Simulation summary

[vdW-DF-cx] SnPbSSe in Pm, No. 6: mh* (harmonic average over directions) = 0.376 m_0
[DFT (LDA)] TaCoSe2 in P21/c, No. 14, at 6 GPa: mean density of states in a window of roughly ±0.4 eV centred on EF = 0.685 states/eV per atom
[DFT (PBEsol)] Co2AgCu3 in P4/mmm, No. 123: formation energy per atom = 0.21 eV per atom
[AM05] sodium hexafluorotantalate in R-3m, No. 166 (remark: doubtful: it includes the strain energy of another functional's geometry): formation energy per atom = -3.09 eV per atom
[hybrid DFT (HSE06)] Pb2MgS3 in I4/mmm, No. 139: theoretical minimum vertical band gap = 1.797 eV
[DFT (PBEsol)] Li3LaAs2 in P-3m1, No. 164: conduction-band effective mass = 0.26 m_0
[hybrid DFT (HSE06)] SnGeSi4C4 in Cm, No. 8, (010) plane strained biaxially by -3.6%: mean density of states in a window of roughly ±0.2 eV centred on EF = 0.035 states/eV per atom
[DFT (r2SCAN)] Sc3Ti3Rh4In6 in Amm2, on the lattice of Hf3Sc3Rh4In6: mean density of states in a window of roughly ±0.4 eV centred on EF = 0.625 states/eV per atom
[DFT (PBEsol)] scandium monotelluride in P63/mmc, No. 194, (10-10) plane strained biaxially by +0.75%: mean density of states in a window of roughly ±0.2 eV centred on EF = 0.549 states/eV per atom, strain energy = 0.689 meV atom⁻¹, half-trace of the in-plane stress tensor (compression negative) = 0.747 GPa
[DFT (PBEsol)] V3Fe2Co3 in Pm, No. 6 (remark: doubtful): ⟨d⟩ from the V site to its 12 NNs = 2.590 Å
[MEAM (force field)] Mn3Co4 in I4/mmm (remark: without LO-TO splitting): top zone-centre optical mode = 240 1/cm
[DFT (r2SCAN)] MgNiGe2 in Cmcm, No. 63: volume per atom = 16.4 Å³/atom